{"formula": "HoTlS2 (holmium thallium sulfide)", "sg": "R-3m", "xc": "HSE", "remark": "not the ground state", "net moment [μB per atom]": 1.00}
{"formula": "TiCu2Ga", "sg": "Fm-3m", "xc": "r²SCAN", "density of states within about 0.4 eV of the Fermi level [states/eV per atom]": 0.398}
{"formula": "Sc4CP2", "sg": "Pbam", "xc": "HSE", "remark": "doubtful: it includes the strain energy of another functional's geometry", "energy of formation [eV per atom]": -1.23}
{"formula": "Cs2GeCl5Br", "sg": "I4mm", "case": "(1 0 0) surface, film thickness 11.0 Å", "xc": "HISS", "ionization potential [eV]": 8.05}